First-principles data

clean Ru(0001) surface, reaction Ru(PhEt)(Et-chd) → Ru(PhEt)* + Et-chd* (Ru(PhEt)(Et-chd) = (1-ethyl-1,4-cyclohexadiene)(ethylbenzene)ruthenium) at a full inhibitor layer of butylphosphonic acid (bound by BuPO3H2 → PC4H10O3* + ½ H2; 5.7 per nm²), less one molecule per cell,, 1.57 nm² surface unit cell, gas-phase pressure of 10 Pa by transition-state theory on rev-vdW-DF2//r²SCAN+rVV10 (remark: not checked against measurements; from a constrained structure, not a true saddle; its electronic state is in doubt; the inhibitors move aside, over an unknown barrier; the reference layer relaxed to a lower form; with estimated vibrations) → log10(k/s⁻¹) from the adsorbed state at 250 °C -61.7
the aqueous cleavage of the Ge-Cl bond of Ge(OH)3-Cl by H3PO4, 3 further explicit waters, etchant at 1 mol/L, associative path by ωB97M-V/C-PCM//B3LYP-D4 (remark: this method missed its lab check) → overall free-energy barrier ΔG‡ (25 °C, largest climb from the reactants or any earlier minimum) 26.8 kJ mol⁻¹, log10 of the pseudo-first-order Eyring rate constant per bond in s⁻¹ at 25 °C and 1 mol/L etchant 8.1
C11b MoSi2(110)/TiN(111)/C11b MoSi2(110) junction with 7 atomic layers of Ti-terminated rock-salt TiN, stack listed bottom to top, 3:7:3 surface unit cells, maximum strain 0.8%, twist between close-packed rows of successive crystals 19° then 19° by r²SCAN (remark: an idealized interface) → perpendicular distance from the topmost atomic plane of the lower MoSi2 to the lowest atomic plane of TiN 2.32 Å, d_min(Si-N) between the bottom MoSi2 and the TiN 3.42 Å, d_min(Si-Ti) between the bottom MoSi2 and the TiN 2.47 Å, d_min(Mo-N) between the bottom MoSi2 and the TiN 3.64 Å, d_min(Mo-Ti) between the bottom MoSi2 and the TiN 2.63 Å
Si(100)-(2×1), with one F on each dimer atom, etch step (*Ge)(*Si)SiF2 + F2(g) → (*Si)SiF3 + *GeF (F2 breaking the Si-Ge back bond; once the site has reacted with 1 F2; Ge in place of one of the site's Si neighbours), 1.18 nm² cell by RPBE//r²SCAN+rVV10 (remark: not checked against measurements) → energy of adsorption before the reaction step (negative if bound) 0.16 eV, E_rxn at the lowest-energy site found, separated reactants → product -6.17 eV